Computed values

We ran HSE06 on the Tm2BaS4(100) surface [Pnma] (terminated by Ba over S, from the bulk band edges) (remark: 4f levels left out) and found that its ionization energy is 4.8 eV.
We ran HSE06 on the TiSc2CaO6(11-20) surface [R3] (terminated by 2 O over O, from the bulk band edges) and found that its ionization energy is 7.2 eV.
We ran r²SCAN+U on the FeVO4·H2O(1-10) surface [P-1] (terminated by H (out of H2O) over OH (out of H2O) and O, from the bulk band edges) and found that its ionization energy is 7.5 eV.
We ran r²SCAN on the (111) surface of SrPdO3 [C2221] (ending in SrO2 over Pd, from the bulk band edges) and found that its ionization energy is 5.3 eV.
We ran r²SCAN on the V5Tl3O14(10-10) surface [P31m] (terminated by O over Tl, from the bulk band edges) and found that its ionization energy is 7.4 eV.
We ran HSE06 on the (210) surface of Sr2ZrSnO6 [Fm-3m] (ending in half a plane of Sr2O2 over ZrSnO4, from the bulk band edges) and found that its ionization energy is 5.6 eV.
When the Ba3GeO5(100) surface [P4/ncc] (terminated by Ba over O, from the bulk band edges) is calculated with HSE06, the ionization energy is 2.7 eV.
We ran r²SCAN on the SiO2(001) surface [P2_1/c] (terminated by O over SiO, from the bulk band edges) and found that its ionization energy is 7.7 eV. Measurements on SiO2 (amorphous) find an ionisation energy of 9.4 eV.
When the CuBiOSe(101) surface [P4/nmm] (terminated by Bi over CuO, from the bulk band edges) is calculated with r²SCAN, the ionization energy is 3.8 eV.
When the GaHo3S6(110) surface [Cmc2_1] (terminated by S over Ho, S and S, from the bulk band edges) is calculated with HSE06 (remark: 4f levels left out), the ionization energy is 6.4 eV.
We ran HSE06 on the NaP15(1-10) surface [P-1] (terminated by half a plane of P over 2 P, 2 P, P, half a plane of P and 2 P, from the bulk band edges) and found that its ionization energy is 6.2 eV.
When the thenardite-type Ag2SO4(010) surface (terminated by 2 O over Ag, from the bulk band edges) is calculated with r²SCAN, the ionization energy is 6.4 eV.
When the alpha-AlAsO4(10-11) surface (terminated by half a plane of Al over AlO, from the bulk band edges) is calculated with HSE06, the ionization energy is 10.3 eV.
When the Cd4TeSe3(210) surface [P-43m] (terminated by Se (out of TeSe) over Cd, half a plane of Se and Cd, from the bulk band edges) is calculated with HSE06, the ionization energy is 6.7 eV.
When the SnMgCu2Te4(103) surface [I-4] (terminated by Sn over Te, from the bulk band edges) is calculated with r²SCAN+rVV10, the ionization energy is 5.0 eV.
We ran r²SCAN+U on the VTiO4(110) surface [C2/m] (terminated by O over O and V, from the bulk band edges) and found that its ionization energy is 5.9 eV.